- orthorhombic perovskite IrCaO₃: r²SCAN cohesion energy calculated with SO coupling 5.29 eV atom⁻¹